CCSD(T)//ωB97X-D3(BJ) run on gas-phase NH₂⁺ formation via e⁻ + GeH₂(NH₂)₂ → GeH₂(NH₂) + NH₂⁺ + 2e⁻ (remark: not checked against measurements) finished: thermochemical threshold energy at 0 K = 14.77 eV
r²SCAN-D4//ωB97X-D3(BJ) run on gas-phase ion-pair dissociation e⁻ + MoO₂(NH₂) → MoO(NH₂)⁺ + O⁻ + e⁻ (remark: not checked against measurements) finished: thermochemical threshold energy at 0 K = 13.02 eV
B2GP-PLYP-D3(BJ)//ωB97X-D3(BJ) run on gas-phase dissociative ionization e⁻ + Ge(tBu)Cl3 → GeCl3 + tBu⁺ + 2 e⁻ (remark: not checked against measurements) finished: thermochemical threshold energy at 0 K = 9.90 eV
r²SCAN-D4//ωB97X-D3(BJ) run on gas-phase dissociative electron attachment e⁻ + ZnEt(vinyl) → ZnEt + C2H3⁻ (remark: not checked against measurements) finished: thermochemical threshold energy at 0 K = 2.69 eV
B2GP-PLYP-D3(BJ)//ωB97X-D3(BJ) run on gas-phase dissociative ionization e⁻ + Ru(C6H6)(chd) → Ru(chd) + C6H6⁺ + 2 e⁻, chd: 1,3-cyclohexadiene (remark: not checked against measurements) finished: thermochemical threshold energy at 0 K = 12.63 eV
B2GP-PLYP-D3(BJ)//ωB97X-D3(BJ) run on gas-phase dissociative ionization e⁻ + BCl2(NMe2) → BCl2 + NMe2⁺ + 2 e⁻ (remark: not checked against measurements; a ground state's spin is unsure; the ion is taken intact, though it has a lower isomer) finished: thermochemical threshold energy at 0 K = 14.15 eV
ωB97M-V//ωB97X-D3(BJ) run on gas-phase dissociative electron attachment e⁻ + Ir(acac)3 → Ir(acac)2 + acac⁻, acac: acetylacetonato (remark: not checked against measurements) finished: thermochemical threshold energy at 0 K = 0.62 eV
ωB97M-V//ωB97X-D3(BJ) run on gas-phase dissociative ionization e⁻ + SnMe(OMe)3 → Sn(OMe)3⁺ + CH3 + 2 e⁻ (remark: not checked against measurements) finished: thermochemical threshold energy at 0 K = 10.52 eV
r²SCAN-D4//ωB97X-D3(BJ) run on dissociative attachment process e + GaHI → H + GaI⁻ in the gas phase (remark: not checked against measurements) finished: thermochemical threshold energy at 0 K = 0.60 eV
r²SCAN-D4//ωB97X-D3(BJ) run on gas-phase dissociative ionization e⁻ + Hhfac → CF3CCHC(O)CF3 + OH⁺ + 2 e⁻, parent molecule: hexafluoroacetylacetone (enol) finished: thermochemical threshold energy at 0 K = 18.07 eV
ωB97M-V//ωB97X-D3(BJ) run on the gas-phase dissociative electron attachment e⁻ + SiF3Br → SiF2Br⁻ + F (remark: not checked against measurements) finished: thermochemical threshold energy at 0 K = 3.95 eV
r²SCAN-D4//ωB97X-D3(BJ) run on gas-phase dissociative electron attachment e⁻ + In(C5Me5)Me2 → In(C5Me5)Me⁻ (rearranged) + CH3 (remark: not checked against measurements; a structure keeps a stray imaginary mode) finished: thermochemical threshold energy at 0 K = 0.61 eV
r²SCAN-D4//ωB97X-D3(BJ) run on dissociative attachment process e + FeOCl → Cl + FeO⁻ in the gas phase (remark: not checked against measurements; a ground state's spin is unsure) finished: thermochemical threshold energy at 0 K = 2.65 eV
PBE0-D3(BJ)//ωB97X-D3(BJ) run on the gas-phase dissociative ionization e⁻ + Rh(SiH3)(CO)2 → Rh(SiH3)(CO) + CO⁺ + 2 e⁻ (remark: not checked against measurements) finished: thermochemical threshold energy at 0 K = 15.61 eV
PBE0-D3(BJ)//ωB97X-D3(BJ) run on gas-phase dissociative electron attachment e⁻ + SnMe3(NHtBu) → SnMe3 + NHtBu⁻ (remark: not checked against measurements) finished: thermochemical threshold energy at 0 K = 2.31 eV
B2GP-PLYP-D3(BJ)//ωB97X-D3(BJ) run on gas-phase ion-pair dissociation e⁻ + NbF₂ → NbF⁺ + F⁻ + e⁻ (remark: not checked against measurements; an electronic state is unsure) finished: thermochemical threshold energy at 0 K = 10.63 eV
r²SCAN-D4//ωB97X-D3(BJ) run on the gas-phase dissociative electron attachment e⁻ + PtBr → Pt⁻ + Br (remark: not checked against measurements; includes a large, rough spin-orbit shift) finished: thermochemical threshold energy at 0 K = 0.91 eV
B2GP-PLYP-D3(BJ)//ωB97X-D3(BJ) run on the gas-phase ion-pair formation e⁻ + GeCp(OH) → Ge(OH)⁺ + Cp⁻ + e⁻ (remark: not checked against measurements) finished: thermochemical threshold energy at 0 K = 7.90 eV
B2GP-PLYP-D3(BJ)//ωB97X-D3(BJ) run on the gas-phase dissociative ionization e⁻ + W(SiMe3)F5 → W(SiMe3)F4⁺ + F + 2 e⁻ (remark: not checked against measurements; a ground state's spin is unsure) finished: thermochemical threshold energy at 0 K = 11.93 eV
r²SCAN-D4//ωB97X-D3(BJ) run on dissociative ionization of gas-phase SiHFBr₂ by electron impact to give SiHFBr⁺ + Br + 2e⁻ (remark: not checked against measurements) finished: thermochemical threshold energy at 0 K = 12.04 eV
B2GP-PLYP-D3(BJ)//ωB97X-D3(BJ) run on gas-phase dissociative electron attachment e⁻ + GeCl3(OiPr) → GeCl2(OiPr) + Cl⁻ (remark: not checked against measurements) finished: thermochemical threshold energy at 0 K = 0.35 eV
PBE0-D3(BJ)//ωB97X-D3(BJ) run on gas-phase ion-pair dissociation e⁻ + NO₂ → NO⁺ + O⁻ + e⁻ (remark: not checked against measurements) finished: thermochemical threshold energy at 0 K = 11.57 eV
B2GP-PLYP-D3(BJ)//ωB97X-D3(BJ) run on dissociative ionization of gas-phase Ru(O)H by electron impact to give RuH⁺ + O + 2e⁻ (remark: not checked against measurements; a ground state's spin is unsure) finished: thermochemical threshold energy at 0 K = 13.30 eV
PBE0-D3(BJ)//ωB97X-D3(BJ) run on gas-phase CO⁺ formation via e⁻ + Ni(CO)₂ → Ni(CO) + CO⁺ + 2e⁻ (remark: not checked against measurements) finished: thermochemical threshold energy at 0 K = 15.93 eV
CCSD(T)//ωB97X-D3(BJ) run on the gas-phase ion-pair formation e⁻ + NHEt → NEt⁺ (rearranged) + H⁻ + e⁻, parent molecule: ethylaminyl radical (remark: not checked against measurements) finished: thermochemical threshold energy at 0 K = 9.86 eV
r²SCAN-D4//ωB97X-D3(BJ) run on dissociative electron attachment to gas-phase CHF₂I yielding H⁻ and CF₂I (remark: not checked against measurements) finished: thermochemical threshold energy at 0 K = 3.25 eV
PBE0-D3(BJ)//ωB97X-D3(BJ) run on gas-phase dissociative ionization e⁻ + AuMe(NH3) → AuMe⁺ + NH3 + 2 e⁻ (remark: not checked against measurements) finished: thermochemical threshold energy at 0 K = 10.59 eV
r²SCAN-D4//ωB97X-D3(BJ) run on process e⁻ + Rh(CO)(NO) → Rh(CO) + NO⁻ (dissociative attachment, gas phase) (remark: not checked against measurements) finished: thermochemical threshold energy at 0 K = 2.61 eV
ωB97M-V//ωB97X-D3(BJ) run on e + OsF → Os+ + F- + e (ion-pair production, gas phase) (remark: not checked against measurements; includes a large, rough spin-orbit shift) finished: thermochemical threshold energy at 0 K = 9.57 eV
PBE0-D3(BJ)//ωB97X-D3(BJ) run on process e⁻ + La(OH)₃ → La(OH)₂ + OH⁻ (dissociative attachment, gas phase) (remark: not checked against measurements) finished: thermochemical threshold energy at 0 K = 3.41 eV
CCSD(T)//ωB97X-D3(BJ) run on gas-phase electron-impact dissociative ionization TaCl₅ + e⁻ → Cl⁺ + TaCl₄ + 2e⁻ (remark: not checked against measurements) finished: thermochemical threshold energy at 0 K = 16.50 eV
CCSD(T)//ωB97X-D3(BJ) run on dissociative ionization of gas-phase SiClBrI by electron impact to give SiClBr⁺ + I + 2e⁻ (remark: not checked against measurements) finished: thermochemical threshold energy at 0 K = 10.76 eV